Simulation summary

* formation of MoO(H2O)N* from MoO(NH)(OH)* on the Mo/N-terminated (001) surface of β-Mo2N: optB88-vdW//rev-vdW-DF2 (remark: this method puts whole depositions too far uphill) energy change of the surface reaction, each species adsorbed on its own 1.01 eV
* decomposition of surface-bound CH3CH2CH2CH3 to surface-bound CH3CH2CH2CH2 and hydrogen adatom on Ru(10-11): optB88-vdW//rev-vdW-DF2 (remark: not checked against measurements) energy change of the surface reaction, each species adsorbed on its own -0.26 eV